First-principles data

Calculations on a free-standing (0001) film of 4 cation layers cut from wurtzite (P63mc) GaN (2×2 cell, with 3 × (F⁻ added on the positive face and H⁺ added on the negative face) per 35 Å² cell) with r2SCAN+rVV10 (remark: not checked against measurements) yield a mean M–(μ_3-N) bond distance on the face with negative bound charge of 1.88 Å, an average Bader charge of 3-fold cation-coordinated nitrogen at the negatively polarized surface of -1.60 e, an average bond length of NH coordinated to 3 cations on the negatively polarized surface of 1.96 Å and a ⟨q_Bader⟩ for NH coordinated by 3 cations on the negative polar face of -1.10 e.
With r2SCAN+rVV10, we obtain for an unsupported (0001) nanosheet of 6 cation layers taken from the wurtzite polymorph of AlN (P6_3mc) (2×2 cell, with 1 × (N³⁻ added on the positive face and N³⁻ taken off on the negative face) per 33 Å² cell) (remark: not checked against measurements) a mean d(M–N_3c) at the P⁺ surface of 1.91 Å, an avg. Bader charge of N (CN = 3, +P surface) of -2.11 e, a mean d(M–N_4c) at the P⁺ surface of 1.91 Å and an avg. Bader charge of N (CN = 4, +P surface) of -2.40 e.